Simulation summary

Formula & Symmetry & Case & Theory & Remark & Result \\
\hline
chlorinated (-111)-oriented slab of monoclinic HfO2 with 9.2 × 10¹⁴ chlorine atoms per cm² & - & reaction Hf* + 4 Cl* + 4 CH3OH(g) → Hf vacancy + Hf(OCH3)4(g) + 4 HCl(g) at a top Hf atom (originally bonded to 4 O and 3 Cl), 1.31 nm² slab cell & RPBE//r2SCAN+rVV10 & r2SCAN+rVV10 missed its lab check on which materials etch; includes the strain of a crowded layer; may include a rearrangement of the surface & overall reaction energy per removed atom -1.23 eV \\
gaseous BiI & - & - & ωB97M-V//PBE0-D3(BJ) & spin-orbit coupling is treated only roughly & ground-state spin multiplicity (2S+1) 3 \\
amorphous InGaZnO_x (In/Ga/Zn molar ratio 4/1/1) & - & O atom (bonded to 2 In, 1 Ga and 1 Zn; 3.51 Å from the defect) at interstitial H (charge -1; as a hydroxyl; nearest metals In at 2.3 Å, Zn at 2.4 Å, In at 2.6 Å, In at 2.7 Å and In at 3.4 Å) & r2SCAN meta-GGA & not checked against measurements; a learned potential made the glass; it may ionize in a larger cell; metals trap two of the electrons, and in HSE06 such forms are almost never as stable as charge +1; includes a lasting rearrangement of the glass; without the cell's charged background, about 0.2 eV higher per unit of positive charge; with the core hole its sign may differ & initial-state chemical shift of the O 1s binding energy from its mean in the defect-free film 0.06 eV; initial-state chemical shift of the O 1s XPS binding energy from the same atom's defect-free value -0.30 eV \\
amorphous InGaZnO4 (cooled at 270 K/ps) & - & In atom (bonded to 5 O at 2.02 to 2.23 Å), defect-free, quenched sample 4 & LAK on r2SCAN geometries & such values missed their lab check, which had only other elements; a learned potential made the glass; the sign means little, as η is near 1 & nuclear quadrupole interaction constant C_Q(¹¹⁵In) -195 MHz \\
atomic Cl adsorbed on GaN(0001), with NH2 on three in four of the top Ga atoms and NH3 on the rest & - & coverage 0.95 per nm² & ωB97M-V//r2SCAN+rVV10 & not checked against measurements; the slab has an unscreened polarization field & E_slab+ads − E_slab − E_ads,free -0.92 eV; E(adsorbate/surface) − E(surface) − ½E(Cl2) 0.33 eV \\
ordered Ge0.25Si0.75 & P-4m2 & phosphorus interstitial, ordered alloy, elemental reference states for all atomic chemical potentials & r2SCAN with HSE06 band edges & a lower state may be missing; not checked against measurements & midgap formation energy 3.23 eV; stable charge state q at midgap EF 0.00 e \\
In-Ga-O in the amorphous phase (In:Ga at. ratio 1:5) & - & O atom (bonded to 1 In and 3 Ga at 1.86 to 2.28 Å), quenched, defect-free, sample ID 2 & r2SCAN meta-GGA & such values missed their lab check; a learned potential made the glass & C_Q(¹⁷O) -3.14 MHz; EFG asymmetry parameter η 0.78 \\
wurtzite cadmium sulfide & - & tungsten atom occupying a cadmium lattice site & r2SCAN+rVV10 with HSE06 band edges & spin-orbit coupling matters here, and is left out; less sure for a partly filled d or f shell; a charge may not be stable; an unsure finite-size correction & trap level Et − Ev (3+/2+) 0.21 eV; trap depth Ec − Et (3+/2+) 2.02 eV \\
Re(0001) with a terrace F coverage of 3.8 nm⁻² & - & etch step *ReF2 + *F → ReF3(g) (the Re is an adatom, and takes F from the terrace), 1.05 nm² slab cell & RPBE//r2SCAN+rVV10 & not checked against measurements; the open-shell product is less sure & net reaction energy after product desorption 3.58 eV \\
bond scission in adsorbed CH2 yielding CH* + H* on the Ni/Si termination of NiSi(010) (Miller indices for b < a < c) & - & - & optB88-vdW//rev-vdW-DF2 & the same calculation in rev-vdW-DF2 missed its lab check & forward activation barrier from the adsorbed reactant 0.90 eV \\
C-type yttrium oxide & - & titanium interstitial & r2SCAN meta-GGA & may be far off, from a poor partition & Q_Bader(Ti), q = +4 2.12 e; Q_Bader(Ti), q = +3 1.90 e; Q_Bader(Ti), q = +2 1.54 e; Q_Bader(Ti), q = +1 1.10 e \\
antipolar orthorhombic (Pbca) HfO2 with Ti on 6.25% of the cation sites & - & clamped to the polar phase's (001) plane at -3% biaxial strain, in its own lowest orientation, one quasi-random Hf30Ti2O64 cell & r2SCAN meta-GGA & not checked against measurements & total energy relative to the ferroelectric orthorhombic (Pca2_1) film -83.9 meV per formula unit \\
gas-phase abstraction Ru(dmbd)(CO)3 + H → Ru(CH3C(CH2)C(CH2)CH2)(CO)3 + H2 & - & dmbd: 2,3-dimethylbutadiene & ωB97X-D3(BJ) & - & q_Hirshfeld(Ru) in product 1 0.29 e; distance between the two newly bonded H atoms in the second product 0.76 angstrom; order of the new H–H bond in the second reaction product from Mayer analysis 1.00 \\
the Σ73 (981)[-111] symmetric tilt grain boundary in fcc Cu & - & - & DFT (PBEsol) & not checked against measurements; a lower structure may exist; the work of separation may be too high; may not be converged; may depend on the cell's size & work of separation 3.39 J/m² \\
a-Si:H with C_H = 10 at.% (simulation cell: H12Si108) & - & reaction Si-H + H2 → Si-H + H2 of one molecule with one Si-H bond, for the bond with the lowest-lying transition state identified & PBE0-D3(BJ) on r2SCAN+rVV10 geometries & barely checked against measurements; a learned potential made the glass; probably about 0.2 eV too low, to judge by coupled cluster on molecules; a higher saddle may lie on the way & E_act with respect to the molecule's most favorable state next to the bond 2.03 eV \\
gas-phase reaction TiCl3(OEt) → TiCl2(OEt) + Cl & - & - & PBE0-D3(BJ) & - & reaction enthalpy for bond cleavage at 298 K 385.3 kJ/mol; entropy of reaction at 298 K and 1 bar 144 J/(mol K) \\
reaction SiF* → F* + Si* on Si/Ti-terminated C54-TiSi2(131) (axes a < b < c) & - & - & harmonic transition-state theory on rev-vdW-DF2 & this method missed its lab check on barriers; the saddle is mainly another motion than the bond's breaking & log10(kf/s⁻¹) at 200 °C 11.3; log10(kf/s⁻¹) at 300 °C 11.5; log10(kf/s⁻¹) at 400 °C 11.6; log10 of the reverse rate constant in s⁻¹ at 300 °C, per site at unit coverages 3.5 \\
borophosphosilicate glass with three B and two P to 14 Si (modelled as Si28B6P4O75) & - & reaction Si-O + NH3 → Si-NH2 + H-O of one molecule with one Si-O bond, at one 1.63 Å bond picked for a low transition state, with the attacked Si bonded to 4 O, and the leaving O to 1 P and 1 Si at an angle of 151° to the bond & rev-vdW-DF2 on r2SCAN+rVV10 geometries & barely checked against measurements; the glass is a bond-switching model; probably about 0.2 eV too low, to judge by coupled cluster on molecules & transition state energy ETS (referenced to the free gas and pristine glass) 0.08 eV; E_act with respect to the molecule's most favorable state next to the bond 0.61 eV \\
amorphous SiO2 with 4.1 OH per nm² & - & band of the bend of OH bonded to Si (mixed with the Si-O stretch of OH bonded to Si; motion of the slab's own bonds; the 4th highest in wavenumber of 4 such; one mode per cell) at the reacting site before the step O-H* + Hf(NEtMe)4 → O-Hf(NEtMe)3* + HNEtMe, 1.5 nm² cell & DFT (PBEsol) & such values missed their lab check in r2SCAN+rVV10; one small patch, and a learned potential made the glass; less sure, as it couples to atoms that were held & harmonic frequency 814 cm^-1 \\
Ru(0001), with a quarter layer of O in hcp hollows (2×2) & - & F atom (bonded to C; one of 6 alike) of intact adsorbed hexafluoroacetylacetone (enol), coverage 0.99 per nm² & RPBE ΔSCF on r2SCAN+rVV10 geometries & its lab check passed, but had no case like this & F 1s BE (vs. EF, one-point calibration to experiment) 687.21 eV \\
pristine Co(0001) surface & - & etch step CH3F(g) → CH3 (on 3 Co) + F (on 3 Co) (CH3F breaking its C-F bond), 0.84 nm² slab cell & RPBE//r2SCAN+rVV10 & not checked against measurements & initial-state adsorption energy E_ads (negative values indicate binding) 0.21 eV; reaction energy relative to the separated reactants -0.56 eV \\
bare TiN(100) & - & intact adsorbed Si(nPr)Cl3, coverage 0.86 per nm² & r2SCAN on r2SCAN+rVV10 geometries & at best metastable, as a reacted form is lower; a bond of the surface opens & work function Φ of the adsorbate/substrate system 3.33 eV \\
boron nitride & F-43m & carbon atom occupying a boron lattice site, N_defect = 1e20 cm^-3, charge state +1, free-carrier scattering omitted & HSE06 (partly with r2SCAN force constants) + T-matrix and Boltzmann transport & the same calculation in r2SCAN missed its lab check on dopants that give free carriers; the defect's scattering is probably a little low & mean phonon relaxation rate due to defect scattering at 3 THz 0.0031 ns⁻¹; mean phonon relaxation rate due to defect scattering at 4 THz 0.011 ns⁻¹; mean phonon relaxation rate due to defect scattering at 6 THz 0.068 ns⁻¹; mean phonon relaxation rate due to defect scattering at 8 THz 0.24 ns⁻¹; mean phonon relaxation rate due to defect scattering at 12 THz 1.6 ns⁻¹; mean phonon relaxation rate due to defect scattering at 16 THz 6.6 ns⁻¹ \\
slab model of the tetragonal ZrO2 (101) surface (P42/nmc, free-standing, 5 cation layers) & - & Miller indices based on a 3.6 × 3.6 × 5.2 Å unit cell, each surface carrying 4 extra O in peroxide form per 45 Å² cell & LDA on r2SCAN+rVV10 geometries & not checked against measurements & specific surface energy (mean of both faces, relative to the crystal and free O2 at 0 K) 1.5 J/m²; E − E_ref (ref.: bulk monoclinic P21/c with isolated O2 at 0 K) 490.7 meV per cation; E_rel of the parent crystal (reference: bulk monoclinic P21/c) 54.7 meV per cation; E_ads per O bound as peroxide (vs. bare film + O2, negative if favorable) 0.089 eV; absolute difference in E_vac between the top and bottom surfaces 0.12 eV \\
the gas-phase dissociative ionization e⁻ + CF3CH2CF3 → CF3CH2CF2 + F⁺ + 2 e⁻ & - & parent molecule: 1,1,1,3,3,3-hexafluoropropane & CCSD(T)//ωB97X-D3(BJ) & - & thermochemical onset at 0 K 22.70 eV \\
HCOO* → HCO* + O* on Ni(111) & - & - & harmonic transition-state theory on RPBE//rev-vdW-DF2 & - & log10(kf/s⁻¹) at 200 °C -1.3; log10(kf/s⁻¹) at 300 °C 1.1; log10(kf/s⁻¹) at 400 °C 2.7; log10 of the reverse rate constant in s⁻¹ at 300 °C, per site at unit coverages 5.9 \\
O-covered Mo(110) (0.50 ML, threefold sites, 2×1) & - & N atom (in H3N2; bonded to 2 H and N, and to Mo of the surface) of the adsorbed product of the step N2H4 → NHNH2* + H* (N2H4 dissociates at a bond to H), 0.89 nm⁻² coverage & r2SCAN ΔSCF on r2SCAN+rVV10 geometries & not checked against measurements; the product may have lower forms & ΔBE(N 1s) vs. N bonded to 2 H and N in N2H4(g) after adding Φ of the adsorbate-free surface -0.25 eV; initial-state contribution to the N 1s core-level shift relative to N bonded to 2 H and N in gas-phase N2H4 (work function of the adsorbate-free surface added) 3.14 eV; final-state term of the N 1s CLS (ref. N bound to 2 H and N in N2H4 gas, adsorbate-free surface WF added) -3.39 eV \\
the gas-phase reaction RhCl(CO)2 + H2 → RhH(CO)2 + HCl & - & - & PBE0-D3(BJ) & not checked against measurements & heat of reaction at 298 K (ΔH, negative if exothermic) 77.0 kJ/mol; entropy of reaction at 298 K and 1 bar 31 J/(mol K) \\
Ti2PbC & P63/mmc & r2SCAN structure & r2SCAN + SOC + Boltzmann transport with a constant mean free path & not checked against measurements & Δρ⊥/ρ0 (orbital, averaged over three axes, Bλ = 100 T·nm) 3.0 %; Δρ⊥/ρ0 (orbital, averaged over three axes, Bλ = 1000 T·nm) 86 %; longitudinal orbital magnetoresistance Δρ/ρ at Bℓ = 100 T nm, averaged over three axes 0.51 %; longitudinal orbital magnetoresistance Δρ/ρ at Bℓ = 1000 T nm, averaged over three axes 9.6 % \\
SiO2 on (001)-oriented Si (structure model 2) & - & Si dangling bond (backed by three Si, a model of the Pb1 centre) near the interface, 1.1 Å into the Si from interface 2, total charge +1, reaction: Si-H + H in a bond of the channel → bare Si + H2 & r2SCAN + harmonic transition-state theory & one path at one site in one model; only H's modes are counted; no tunnelling; the same calculation in HSE06 missed its lab check & KIE (kH/kD) of the forward reaction at 125 °C 2.0; KIE (kH/kD) of the forward reaction at 400 °C 1.7; factor by which the reverse reaction is faster with hydrogen than with deuterium at 125 °C 2.3; factor by which the reverse reaction is faster with hydrogen than with deuterium at 400 °C 2.1 \\
vertical stack of monolayer SnSe2 (top) and polar monolayer CuInP2Se6 (bottom) & - & √3×√3 on 1×1 cells, rotated by 30°, the polar layer strained to fit, as the polar layer's dipole switches from away from SnSe2 to toward it & rev-vdW-DF2 with spin-orbit coupling & not checked against measurements & change in the valence band discontinuity ΔEv (SnSe2 minus polar layer) -0.265 eV; variation of the conduction band offset (CBO), taken as SnSe2 minus the polar layer -0.212 eV; Δ[⟨φ⟩(SnSe2 atoms) − ⟨φ⟩(polar-layer atoms)] 0.240 V \\
gas-phase dissociative electron attachment e⁻ + Ni(allyl)2 → Ni(allyl) + allyl⁻ & - & - & PBE0-D3(BJ)//ωB97X-D3(BJ) & not checked against measurements & thermochemical onset at 0 K 2.87 eV \\